Simulation summary

Q: What does r2SCAN+D3(BJ) give for ZrMo3S4Se2Te2 [P1]?
A: The formation energy from the elements is -0.86 eV atom⁻¹.

Task: estimate the HSE06 result for CaZnGe [P6_3/mmc, #194] (on the lattice of CaZnSi).
Answer: DOS near EF (about ±0.2 eV) 0.144 states/eV per atom

Task: estimate the HSE06 result for CsRbTeSe [P3m1].
Answer: computed smallest valence-to-conduction band gap at the same k-point 1.936 eV

Task: estimate the LAK result for IrAl3 [P2/c, #13] (on the lattice of AgAl3).
Answer: computed energy band gap 0.00 eV

Task: estimate the PET-MAD-S 1.6 (machine-learned potential) result for AgBSe2 [Cc].
Answer: modulus of rigidity (Hill average) 12.29 GPa, Hill-averaged Young's modulus 32.79 GPa, ν (Hill average) 0.334, longitudinal wave velocity of the polycrystalline aggregate 3.175 km s⁻¹, transverse wave speed cT in a polycrystalline solid 1.587 km s⁻¹ and elastic Debye temperature θD 185.0 K

Task: estimate the mTASK result for In3AlN4 [P-43m, #215] (+2% biaxial strain in the (001) plane, other dimensions held).
Answer: computed smallest valence-to-conduction band gap at the same k-point 1.179 eV

Task: estimate the PET-MAD-S 1.6+D3(BJ) (machine-learned potential) result for FrRbKNaOBr2 [Imm2].
Answer: transverse wave speed cT in a polycrystalline solid 1.455 km s⁻¹ and elastic Debye temperature θD 151.8 K

Task: estimate the r2SCAN+D3(BJ) result for Ca2Rh3Sb [R-3m, #166] (on the lattice of Ca2Rh3As).
Answer: DOS near EF (about ±0.2 eV) 0.480 states/eV per atom

Task: estimate the PET-MAD-S 1.6 (machine-learned potential) result for Hg5S2Se3 [Imm2].
Answer: lowest ω_opt(Γ) (< 0 if imaginary) 19.59 1/cm

Q: What does r2SCAN give for TaCu2In [Fm-3m, #225]?
A: The lowest ω_opt(Γ) (< 0 if imaginary) is 140.0 1/cm.

Q: What does G0W0+BSE give for MgGaAlSeSTe2 [P1] (+1.5% biaxial strain in the (010) plane, other dimensions held)?
A: The BSE refractive index at 589 nm is 2.708.

Q: What does HSE06 give for Rh4GaAl3 [P4/mmm, #123]?
A: The DOS near EF (about ±0.2 eV) is 0.203 states/eV per atom.

Task: estimate the PET-OMat-S (machine-learned potential) result for PuCl3 (plutonium trichloride) [P6_3/m, #176] (+3% biaxial strain in the (0001) plane).
Answer: strain energy per atom 4.708 meV per atom and average in-plane stress (tensile positive) 0.785 GPa

Q: What does r2SCAN give for cassiterite (tin dioxide) (-2% uniaxial strain along [001])?
A: The lattice parameter along the a axis is 4.800 Å, the c lattice constant is 3.144 Å, the density is 6.911 g/cm^3, the mean NN distance is 2.054 Å, the minimum first-shell distance around Sn is 2.054 Å and the maximum first-shell Sn–neighbour separation r_max is 2.071 Å.
Measurements on unstrained SnO2 (cassiterite, P42/mnm) find a density of 6.95 g/cm³ (single crystal). Measurements on unstrained SnO2 (rutile type, P42/mnm) find a = 4.75, c = 3.19 Å.

Task: estimate the PET-OMAD-S (machine-learned potential) result for TaMo2 [Cmcm, #63].
Answer: lowest ω_opt(Γ) (< 0 if imaginary) 115.8 1/cm

Q: What does HSE06 give for Pb4SnSTe4 [R-3m, #166] (-1% biaxial strain in the (10-10) plane)?
A: The computed smallest valence-to-conduction band gap at the same k-point is 0.750 eV, the strain energy per atom is 1.595 meV per atom and the average in-plane stress (tensile positive) is -0.787 GPa.

Q: What does TM give for Mg6SnS8 [Fm-3m, #225]?
A: The cell volume per atom is 18.5 A^3/atom.

Task: estimate the PBEsol result for W2Nb [Cmcm] (-2.4% biaxial strain in the (100) plane).
Answer: cell volume per atom 15.8 A^3/atom

Q: What does HSE06+BSE give for BaMg2S3 [P-3m1, #164]?
A: The BSE refractive index at 589 nm is 2.590.

Task: estimate the PET-OMAD-S (machine-learned potential) result for K2Te5 [C2/m, #12] (remark: without LO-TO splitting).
Answer: highest Γ-point phonon frequency 134 1/cm

Q: What does r2SCAN give for Ru2Rh [C2/c] (on the lattice of Ru2Ni)?
A: The mean NN distance is 2.566 Å and the average Rh-site bond length (12 nearest neighbors) is 2.608 Å.

Q: What does PBEsol give for K2VI3F [Immm]?
A: The lowest ω_opt(Γ) (< 0 if imaginary) is 34.17 1/cm.

Q: What does PET-OMat-S (machine-learned potential) give for delafossite PdCoO2 [R-3m] (+0.8% biaxial strain in the (10-10) plane)?
A: The lowest ω_opt(Γ) (< 0 if imaginary) is 154.2 1/cm.

Task: estimate the r2SCAN+D3(BJ)-ATM result for NH4I [Imm2, #44] (on the lattice of NH4At) (remark: without LO-TO splitting).
Answer: highest Γ-point phonon frequency 3435 1/cm